## slab model of the orthorhombic Pca21 Hf0.5Zr0.5O2 (001) surface (free-standing, 6 cation layers), polar axis c, Hf and Zr in alternate planes, at -3% biaxial strain, bare, faces named by its polarization as cut
r²SCAN on r²SCAN+rVV10 geometries results
remark: not checked against measurements; the film left that phase as it relaxed, and what it became depends on the search
(E_slab − N·E_bulk)/(2A), with E_bulk at the same strain as the slab: 1.412 J m-2
energy with respect to strain-free monoclinic bulk (P21/c): 531.4 meV per cation
vacuum level on the side the polarization points toward minus that on the opposite side: 0.00 eV

## Mo [No. 229], N interstitial, most stable site, N next to 6 Mo, N taken from NH3 with release of H2
r²SCAN results
remark: this method missed its lab check on heats of solution
E_sol (no ZPE): 1.57 eV
solution energy E_sol including zero-point energy: 1.15 eV

## dipolar dissociation (DD) channel e⁻ + CoFCl → F⁻ + [CoCl]⁺ + e⁻ (gas phase)
CCSD(T)//ωB97X-D3(BJ) results
remark: not checked against measurements
0 K thermochemical limit for the reaction: 10.52 eV

## formation of cyclo[C(CCH2)CHCH(O)CHCH]* and H* from cyclo[C(CCH3)CHCH(O)CHCH]* on the Ru(10-11) facet
RPBE//rev-vdW-DF2 results
activation barrier relative to the adsorbed reactant: 0.49 eV

## α-cristobalite SiO2(101) with 4.9 single Si-OH groups per nm², reaction O-SiMe3* + AlCl3 → O-AlCl2* + SiMe3Cl (inhibitor's displacement; following O-H* + SiMe3(NMe2) → O-SiMe3* + HNMe2; the grafted Si is bonded to one O of the surface), 1.63 nm² cell
rev-vdW-DF2//r²SCAN+rVV10 results
remark: not checked against measurements; a higher saddle may lie on the way; other bonds change too
transition-state energy relative to the adsorbed state: 1.22 eV
apparent barrier referenced to separated reactants: -0.23 eV
reverse barrier from the adsorbed products: 1.09 eV
maximum uphill energy along the full pathway through desorption, from any state to any later one: 1.22 eV

## Hf0.5Zr0.5O2 in the monoclinic P21/c phase with cation-site fractions of 12.5% La and 6.25% Ti and a compensating O-site vacancy fraction of 3.12%, stress-free, one quasi-random Hf13Zr13La4Ti2O62 cell
LDA results
remark: not checked against measurements
shortest cell edge in the pseudocubic setting: 5.117 angstrom
intermediate pseudocubic lattice parameter: 5.171 angstrom
longest pseudocubic lattice parameter: 5.280 angstrom

## surface reaction C2H2(ads) → 2 CH(ads) on Rh(111) with CHC preadsorbed at a coverage of 3.0 nm⁻², 1.01 nm² cell
r²SCAN+rVV10//rev-vdW-DF2 results
remark: the same calculation in rev-vdW-DF2 missed its lab check on clean surfaces' barriers; the slab's lower magnetic state isn't used
activation barrier relative to the adsorbed reactant: 0.87 eV
reverse reaction barrier with respect to separately adsorbed products: 1.18 eV

## InGaZnO4 quenched into the amorphous state at 270 K ps⁻¹, In atom (bonded to 4 O; to 5 O without the defect; 3.67 Å from the defect) at an O vacancy (charge +2; the missing O was bonded to 1 In and 2 Ga; nearest metals Ga at 1.6 Å, Ga at 2.1 Å, In at 2.3 Å, In at 3.3 Å and Zn at 3.6 Å)
HSE06 on r²SCAN geometries results
remark: such values missed their lab check, which had only other elements; a learned potential made the glass; includes a lasting rearrangement of the glass
¹¹⁵In NQCC (C_Q): 251 MHz

## slab of Si(111) whose top-layer atoms are each capped with one F, etch step (*Si)2SiF2 + H2O(g) → (*Si)SiF2(OH) + *SiH (H2O breaking the Si-Si back bond; once the site has reacted with 1 F2), 1.15 nm² cell
RPBE//r²SCAN+rVV10 results
remark: not checked against measurements; an adsorbed atom starts beneath the surface; other bonds change too
reaction energy from separated reactants to product: -0.34 eV

## interstitial B at the (011) twin boundary in NiSi with the MnP structure, one solute atom per 0.66 nm²
RPBE results
remark: not checked against measurements
ΔW_sep per solute atom (Rice-Wang), solute at the most stable site of either fracture surface, negative for embrittlement: -0.77 eV

## fluorine substituting for oxygen in amorphous indium gallium zinc oxide (In:Ga:Zn = 2:3:1), at an O site originally bonded to In at 2.05 Å, In at 2.08 Å, In at 2.11 Å
HSE06 results
remark: a learned potential made the glass; not checked against measurements; one site in one model
V_O filling energy per ½F2 (charge 0 vacant, +1 occupied, εF at the CBM, negative if energy is released): -4.27 eV
V_O filling energy per ½F2 (charge +2 vacant, +1 occupied, εF at the CBM, negative if energy is released): -4.37 eV

## pristine (110) facet of rutile-type SnO2, surface O atom (bonded to 3 Sn, and to Hf of the adsorbate; 1.3 Å below the adsorbate-free surface's top heavy atom) beside the adsorbed product of the step HfCl4 → HfCl3* + Cl*, coverage 0.78 per nm²
PBEsol ΔSCF on r²SCAN+rVV10 geometries results
remark: its lab check passed, but had no case like this; the product may have lower forms
BE(O 1s) relative to E_vac of the surface prior to adsorption (single-line experimental calibration): 537.32 eV
O 1s binding energy shift relative to the substrate peak: 0.49 eV